Computed values

Compound, Symmetry, Functional, Lattice parameter a [angstrom], c [angstrom], Mass per unit volume [g/cm³], Nearest-neighbor distance averaged over all atoms [angstrom], Shortest Pt–X distance (X in the first shell) [angstrom], Longest Pt–neighbour distance in the first coordination sphere [angstrom]
B2CaPt6, No. 191, r2SCAN, 5.561, 5.486, 13.93, 2.238, 2.133, 2.133